First-principles data

Formula	Space group	Case	Functional	Theoretical band gap [eV]
Si3Ge2Sn	I-4m2	-2.4% uniaxial strain along [001]	OFR2	0.2